Task: estimate the r²SCAN0 result for Sr2PdH4 [I4/mmm].
Answer: calculated smallest valence-to-conduction band gap at the same k-point 2.834 eV

Task: estimate the HSE06 result for PdBaSe2O6 [C2/c].
Answer: calculated smallest valence-to-conduction band gap at the same k-point 3.697 eV

Task: estimate the rSCAN result for ScInN2 [R-3m] (+2.4% biaxial strain in the (0001) plane).
Answer: calculated smallest valence-to-conduction band gap at the same k-point 2.550 eV

Q: What does GW (G0W0 from r²SCAN) give for MgSiO3 [Ibam] ([001]–[010] shear strain: +1.12%)?
A: The calculated smallest valence-to-conduction band gap at the same k-point is 7.824 eV.
As measured, unstrained MgSiO3 (enstatite, Pbca) has a band gap of 8.8 eV (300 K, normal-incidence specular reflectance).